B2GP-PLYP-D3(BJ)//ωB97X-D3(BJ) gives the gas-phase dissociation THF → C4H7O (SMILES [CH]1CCCO1) + H (parent molecule: tetrahydrofuran) (remark: not checked against measurements) a bond dissociation energy at 0 K of 3.84 eV. r2SCAN on r2SCAN+rVV10 geometries gives a surface O atom (bonded to Hf, and to Ti of the adsorbate; 0.2 Å above the adsorbate-free surface's top heavy atom) beside intact adsorbed TiCl4 on OH-terminated amorphous HfO2 (6.7 OH nm⁻²) (θ = 0.84 nm⁻²) (remark: one small patch, and a learned potential made the glass; a bond of the surface opens) a Bader charge of O (ground state) of -1.05 e and a Bader charge of O (with the core hole, counting its charge) of -0.68 e. rev-vdW-DF2//r2SCAN+rVV10 predicts that the removal of one surface atom as H2O(g) on originally pristine wurtzite-type ZnO(10-10) surface carrying 17.9 H adatoms per nm² (in-plane supercell area: 1.34 nm2) (remark: not checked against measurements; a rebuilt layer, which a real surface needn't reach; an upper bound) has a removal energy (at the easiest site found, with any ligands taken from the surface) of 0.62 eV. harmonic transition-state theory on rev-vdW-DF2 predicts that the reaction TiCpCl3* → Ti(cyclo[CCHCHCHCH])Cl3* + H* on Si-terminated TiSi(210) (axes b < c < a) (remark: this method missed its lab check on barriers; the barrier may be too low, as DFT didn't follow the whole path) has a log10 of the forward rate constant in s⁻¹ (200 °C) of 2.3, a log10 of the forward rate constant in s⁻¹ (300 °C) of 4.2, a log10 of the forward rate constant in s⁻¹ (400 °C) of 5.5 and a log10 of the reaction probability per collision from the gas (300 °C) of 0.0. r²SCAN predicts that an H atom (neighbours Zn at 1.59 Å (which has 3 O), Zn at 1.65 Å (3 O); nearest O at 2.55 and 2.62 Å) at an O vacancy holding one H (charge -1; as H on metal; the missing O was bonded to 1 Ga and 2 Zn; nearest metals Zn at 1.6 Å, Ga at 1.7 Å, Zn at 2.1 Å, Zn at 2.8 Å and Zn at 3.7 Å) in low-density non-crystalline InGaZnO4 (mass density 5.24 g/cm³) (remark: such values missed their lab check, which had only other elements; a learned potential made the glass; it may ionize in a larger cell; metals trap two of the electrons, and in HSE06 such forms are almost never as stable as charge +1) has a quadrupole coupling C_Q of ²H of 0.077 MHz and a field-gradient asymmetry η of 0.42. r2SCAN+rVV10 predicts that Ca+V co-substituted rocksalt AlN (cation-site fractions: 33.3% Ca, 16.7% V) (fully relaxed, single Al24Ca16V8N48 SQS) has a volume per cation site of 21.85 Å³. r2SCAN+rVV10 gives NdAlO3 in the hexagonal 4H structure (fully optimized at 0 GPa, P31c space group) (remark: not checked against measurements; the 4H hexagonal cell's phonons weren't tested) a shortest lattice constant of 5.335 Å, a middle lattice constant of 5.335 Å, a longest lattice constant of 8.802 Å, a volume per formula unit of 54.24 Å³ and a largest displacement from an ideal site of 0.29 Å. r2SCAN ΔSCF on r2SCAN+rVV10 geometries gives a P atom (bonded to 3 Cl, and to Cu of the surface) of intact adsorbed PCl3 on bare Cu(111) surface (θ = 1.14 nm⁻²) (remark: not checked against measurements; at best metastable, as a reacted form is lower) a core-level P 2p3/2 binding-energy shift (relative to P bonded to 3 Cl in gaseous PCl3, after adding the adsorbate-free surface's work function) of -2.62 eV, an initial-state part of the P 2p3/2 shift (relative to P bonded to 3 Cl in gaseous PCl3, after adding the adsorbate-free surface's work function) of 0.84 eV and a final-state (screening) part of the P 2p3/2 shift (relative to P bonded to 3 Cl in gaseous PCl3, after adding the adsorbate-free surface's work function) of -3.46 eV. a mean-field microkinetic model on rev-vdW-DF2 (worse than guessing on published processes) predicts that the thermal ALD recipe for Al3Sc that alternates ScI3 (first) and AlH3(N(CH3)3) (second) on (111)-oriented, Al/Sc-terminated Al3Sc (doses: 10 Pa for 2 s then 100 Pa for 10 s, with 5 s purges) (remark: this model missed its lab check; some by-products' volatility is assumed; saturation is unsure, as dense layers rebuild the surface; by-products leave only because the model's crowding weakens their binding; the cycles deposit an excess of the co-reactant's metal; the co-reactant alone keeps depositing its own metal; growth may be false, as a reactant would probably just condense) has a net Al growth per cycle (100 °C) of 190000 atoms/nm², a net Sc growth per cycle (100 °C) of 0.00 atoms/nm², a net Al growth per cycle (200 °C) of 7.2e+06 atoms/nm² and a net Sc growth per cycle (200 °C) of 0.011 atoms/nm². r²SCAN gives a missing Zr atom neighboring a missing O atom in baddeleyite (zirconium dioxide) (charge state -2, at the O site coordinated by 3 Zr at 2.05–2.16 Å) (remark: such values missed their lab check, which had only other elements) an initial-state Zr 3d binding-energy shift from the perfect crystal (one atom 2.7 Å from the defect's centre) of -0.47 eV, an initial-state Zr 3d binding-energy shift from the perfect crystal (one atom 3.2 Å from the defect's centre) of -0.07 eV, an initial-state Zr 3d binding-energy shift from the perfect crystal (mean over 2 atoms 3.8 Å from the defect's centre) of -0.70 eV and an initial-state Zr 3d binding-energy shift from the perfect crystal (one atom 4.3 Å from the defect's centre) of -0.55 eV. HISS + one-dimensional multiphonon theory with HSE06 coupling predicts that Ge replacing N in gallium(III) nitride (spin state with total moment 1 μB for defect charge 0 and 0 μB for defect charge -1) (remark: other routes probably dominate; such values missed their lab check badly, and real capture can be far faster) has a direct multiphonon capture cross-section at 300 K (electron capture at charge 0) of 2.6e-24 cm². r2SCAN+rVV10 predicts that single Rh adatom on freestanding single-layer h-BN with an N-centred tetravacancy (central N and its three neighbours removed) (remark: this method missed its lab check) has a binding energy (at its deepest site, against the free atom, positive if bound) of 7.63 eV, an energy relative to bulk Rh (at its deepest site) of -1.84 eV and an energy relative to an adatom on the pristine sheet (at its deepest site) of -6.63 eV. r2SCAN-D4//ωB97X-D3(BJ) predicts that the gas-phase dissociative ionization e⁻ + mmp → Me2CO + CH2OMe⁺ + 2 e⁻ (parent molecule: 1-methoxy-2-methyl-2-propoxyl radical) (remark: not checked against measurements) has a thermochemical threshold energy at 0 K of 7.20 eV. collision-limit rate theory on r2SCAN-D4//ωB97X-D3(BJ) gives the metathesis reaction TiF4 + BH3 → TiHF3 + BH2F in the gas phase (remark: not checked against measurements; no saddle was found, and the real rate may be far lower) a log10 of an upper bound on the rate constant in cm³ molecule⁻¹ s⁻¹ (100 °C, high-pressure limit) of -16.3, a log10 of an upper bound on the rate constant in cm³ molecule⁻¹ s⁻¹ (200 °C, high-pressure limit) of -14.5, a log10 of an upper bound on the rate constant in cm³ molecule⁻¹ s⁻¹ (300 °C, high-pressure limit) of -13.3 and a log10 of an upper bound on the rate constant in cm³ molecule⁻¹ s⁻¹ (400 °C, high-pressure limit) of -12.5. harmonic transition-state theory on RPBE//rev-vdW-DF2 gives the splitting of CH3NH2* into CH3* and NH2* on the TaSi2(10-12) surface with silicon as the outermost layer a log10 of the forward rate constant in s⁻¹ (200 °C) of -1.7, a log10 of the forward rate constant in s⁻¹ (300 °C) of 1.2, a log10 of the forward rate constant in s⁻¹ (400 °C) of 3.3, a log10 of the backward rate constant in s⁻¹ (300 °C, per site at unit coverages) of -8.1 and a log10 of the reaction probability per collision from the gas (300 °C) of -12.7. RPBE predicts that the migration of a substitutional Sn impurity atom into a neighboring V_W in tungsten in Im-3m, No. 229 (jump distance 2.74 Å, fractional displacement (0.5, 0.5, 0.5)) (remark: not checked against measurements) has an energy barrier of 0.39 eV. ωB97M-V//ωB97X-D3(BJ) predicts that the gas-phase EI fragmentation pathway GaCl(OH) + e⁻ → [GaCl]⁺ + OH + 2e⁻ (remark: not checked against measurements) has a thermochemical threshold energy at 0 K of 11.90 eV. r2SCAN+rVV10 gives Hf0.5Zr0.5O2:Ba (Pca2₁, 3.12% cation-site substitution, 1.56% of O sites vacant for charge balance) ((111) film, +1% biaxial strain, Zr16Hf15BaO63 SQS cell, single domain, axis 1 = long axis, axis 3 ∥ P (fluorite reference)) (remark: not checked against measurements) an elastic constant C11 of 341 GPa, an elastic constant C22 of 359 GPa, an elastic constant C33 of 362 GPa, an elastic constant C23 of 115 GPa, an elastic constant C13 of 97 GPa and an elastic constant C12 of 123 GPa. r2SCAN+rVV10 gives a full inhibitor layer of (diethylamino)trimethylsilane (bound by SiMe3(NEt2) + H* → SiC3H9* + C4H11N) on methylated amorphous SiO2 with 2.8 Si-CH3/nm² and 1.4 OH/nm² (model of SiOCH) (surface cell area 1.45 nm², 0.7 molecules nm⁻²) (remark: another form might fill its gaps; one patch of a glass that a learned potential made; the slab may have a lower form) a highest occupied level of the slab (relative to vacuum) of -7.04 eV and a lowest unoccupied level of the slab (relative to vacuum) of -1.20 eV. r2SCAN-D4//ωB97X-D3(BJ) predicts that gas-phase negative ion formation via e⁻ + WCl4Br → WCl4 + Br⁻ (remark: not checked against measurements) has a thermochemical threshold energy at 0 K of -1.01 eV. ωB97M-V//ωB97X-D3(BJ) gives the reaction HfF4(NH3)(g) + e⁻ → HfF4(g) + NH3⁺(g) + 2e⁻ (remark: not checked against measurements) a thermochemical threshold energy at 0 K of 11.14 eV. r2SCAN+rVV10 predicts that the etch step (*C)3SiH + NF2(g) → (*C)3Si• + NHF2(g) (NF2• taking H) on SiC (4H polytype, (0001) surface, each top Si singly H-terminated) (lateral cell size: 0.98 nm²) (remark: this method missed its lab check on barriers; on the hexagonally stacked one of this polytype's two terraces; semilocal DFT tends to lower or remove radicals' barriers) has an activation barrier (from the adsorbed state) of 0.71 eV, a transition-state energy (relative to the separated reactants) of 0.60 eV, a reverse barrier (from the adsorbed products) of 0.14 eV and an overall barrier (largest rise from any state to a later one, desorption included) of 0.81 eV. HSE gives a missing N atom neighboring Mg replacing Si in beta-silicon nitride (charge -2, spin 1/2, on the N site with 3 Si at a mean 1.73 Å, about Cs symmetry, nucleus: Si with 3 N at 1.78 Å, with the most spin) a net spin on the atom (in its Voronoi cell) of 0.297 electrons, a net s spin on the atom (in its PAW sphere) of 0.089 electrons, a net p spin on the atom (in its PAW sphere) of 0.093 electrons and a net d spin on the atom (in its PAW sphere) of 0.004 electrons. HSE gives a Ge vacancy near the interface of SiO2 on relaxed Si0.75Ge0.25(001) (7.9 Å into the Si0.75Ge0.25 from interface 1, at a site bonded to 1 Ge + 3 Si) (remark: one site in one model; one charge is only metastable; not converged with the cell's size; this method missed its lab check) a transition level above valence band of Si0.75Ge0.25 (-2/-3) of 1.39 eV, a transition level below conduction band of Si0.75Ge0.25 (-2/-3) of -0.38 eV, a transition level above valence band of amorphous SiO2 (-2/-3) of 5.55 eV and a transition level below conduction band of amorphous SiO2 (-2/-3) of 1.92 eV.